Simulation summary

Within PBEsol, NiPbF6 (10-10) (R-3) (t_film = 4.5 Å) is found to have an electron affinity of 6.81 eV. Within HSE06, TiCr6P4 (P-6m2) is found to have a density of states within about 0.4 eV of the Fermi level of 0.564 states/eV per atom. Fe13Co3 (P4/mmm) was studied in HSE06, where its density of states within about 0.4 eV of the Fermi level equals 0.408 states/eV per atom, its spin polarisation near the Fermi level equals -47.99 % and its largest spin moment on one atom equals 3.089 μB. V(N)× (next to 1 Al and 3 Ga) in Ga2AlN2P (P6_3mc) (calculated in a cell of 36 atoms) was studied in r²SCAN, where its density of states within about 0.4 eV of the Fermi level equals 0.116 states/eV per atom. AgBO2 (C2/c) was studied in MACE-MPA-0+D3(BJ) (machine-learned potential), where its formation energy equals -1.60 eV/atom. CaSn2Te3 (11-20) (P-3m1) (t_film = 4.5 Å) was studied in HISS (remark: doubtful: it includes the strain energy of another functional's geometry), where its surface energy equals 0.21 J/m2. Within r²SCAN, IrPtGe2 (001) (P2_1/m) (t_film = 18.6 Å) is found to have a calculated band gap of 0.00 eV. Nb(Ta) in TaWS4 (Pmmn) (1/4 substitution) was studied in SevenNet-l3i5 (machine-learned potential) (remark: doubtful: it includes the strain energy of another functional's geometry), where its substitution energy equals 0.05 eV.